First-principles data

amorphous HfO₂ with 6.7 OH/nm², reaction [C6H6N]* + Hf(NO3)4 → NO3* + [C6H6N]Hf(NO3)3 at a full inhibitor layer of aniline (bound by aniline + OH* → C6H6N* + H2O; 4.2 per nm²), less one molecule per cell,, slab cell with a surface area of 1.19 nm² by optB88-vdW//r2SCAN+rVV10 (remark: not checked against measurements; one patch of a glass that a learned potential made) → reaction energy (from the separated reactants to the separated products) 0.24 eV